Computed values

A surface Al atom (bonded to 2 F and 3 O, and to O of the adsorbate; 0.8 Å below the adsorbate-free surface's top heavy atom; one of 2 alike) beside reacted atomic O (turned into FO (with F from the slab, on Al)) on fluorinated α-Al₂O₃(0001) surface with 15.3 bridging F atoms per nm² (θ = 0.73 nm⁻²) was studied in r²SCAN+rVV10 (remark: other products may be lower), where its shortest Al–F bond length equals 1.75 Å, its distance from Al to its farthest bonded F neighbor equals 1.76 Å, its shortest Al–O bond length equals 1.90 Å, its distance from Al to its farthest bonded O neighbor equals 1.94 Å and its aluminum–oxygen bond distance to the adsorbate equals 1.83 Å.